Simulation summary

* Co₂IrPd₂Si₅ (space group P4mm): PBEsol atomic volume 12.3 Å^3/atom